* orthorhombic MgSrGe3 (#63), (0 0 1) facet, 6.1 Å film: HSE06 computed band gap 0.00 eV
* trigonal GaCo3Mn2 (#164), neutral Co-on-Ga antisite, 36-atom cell, from the pure elements: HSE06 (remark: doubtful: it includes the strain energy of another functional's geometry) energy of formation -0.43 eV
* orthorhombic SnCu2Au (#38), Cu-site Li (site 2 of 3), 25% Li: LDA mean density of states in a window of roughly ±0.4 eV centred on EF 0.273 states/eV per atom
* monoclinic SbAs3Te6 (#11), As-site Pb (site 1 of 3), 1 in 12: r2SCAN+D3(BJ) a 12.31 Å, b lattice parameter 4.096 Å, unit-cell edge length c 13.04 Å, avg. dopant–NN distance (6 neighbors) 3.101 Å, volumetric strain based on volume per atom 0.414 %
* orthorhombic ZnMg2S2Se (#36), (1 1 0) facet, 6.0 Å film: HSE06 valence band maximum below the vacuum level 6.93 eV
* orthorhombic Pd4Ni3La2 (#69): PBEsol mean density of states in a window of roughly ±0.4 eV centred on EF 0.898 states/eV per atom
* rhombohedral AlV3Zr2 (#166), Zr-site Mo, 12.5% Mo: HSE06 mean density of states in a window of roughly ±0.4 eV centred on EF 1.017 states/eV per atom
* monoclinic HgCu2GeSSe3 (#8), (0 1 0) facet, 16.1 Å film: r²SCAN electron affinity 4.95 eV
* tetragonal InY4SeS2 (#119): PBEsol polycrystalline longitudinal elastic wave velocity vl 5.044 km/s, transverse acoustic velocity vT in polycrystalline form 2.866 km/s, Debye temperature (elastic) 332.8 K
* orthorhombic Sn2AuLa5 (#55), Sn-site Sb, 1 in 8: PET-OMat-S (machine-learned potential) substitution energy E_sub -0.76 eV
* trigonal Cd3Mg3S2Se4 (#156), neutral Se-on-S antisite (next to 4 Mg), 36-atom cell, from the pure elements: rMS-RPBEl (remark: doubtful: it includes the strain energy of another functional's geometry) energy of formation 0.31 eV
* Cd4HgSeTe4 (Cm), Ga substituting for Cd (site 4 of 4), 1 in 12: r2SCAN+D3(BJ)-ATM (remark: doubtful) substitution energy E_sub 1.00 eV